Calculated properties

When neutral antisite Ge on the Si sublattice (GeSi) (4-fold site) in ordered Ge1.5Si1.5N4 [R-3m] (supercell size: 28 atoms) is calculated with HSE06@PBE, the calculated maximum bandgap in the neighbourhood of the Fermi energy is 3.156 eV and the calculated energy separation between the highest filled and lowest empty states is 3.156 eV.

When Ga5AlP6 [P3m1] is calculated with HSE, the calculated maximum bandgap in the neighbourhood of the Fermi energy is 2.299 eV and the calculated energy separation between the highest filled and lowest empty states is 2.299 eV.